HfIr2 (space group Fd-3m) by GGA-PBE -> volume per atom 16.9 A^3/atom
Cu2SeS3 (space group R-3) by GGA-PBE -> volume per atom 17.3 A^3/atom
CsPt (space group P6_3/mmc) by r2SCAN+rVV10 -> net magnetic moment μ 0.00 μ_B/atom
KNaLu2O4 (space group R-3m) by r2SCAN with spin-orbit coupling -> VBM spin splitting (r2SCAN) 0.000 meV, Rashba parameter at the VBM (r2SCAN) 0.00 eV Å, CBM spin splitting (r2SCAN) 0.000 meV, r²SCAN conduction-band-edge Rashba constant 0.00 eV Å, valley splitting at the valence band maximum (r2SCAN) 0.000 meV
RbNaO (space group P4/nmm) by HSE -> theoretical smallest valence-to-conduction band separation at the same k-point 3.94 eV
BaPt(BO3)2 (space group R-3) by HSE -> theoretical electronic band gap 3.96 eV
NiMnSe2 (space group R3m) by r²SCAN -> net magnetic moment μ 0.00 μ_B/atom
magnesium telluride (space group Pnnm) by r2SCAN+rVV10 -> E_f -0.99 eV per atom; vs observed: MgTe (phase not stated): formation enthalpy -50 kcal/mol (298 K)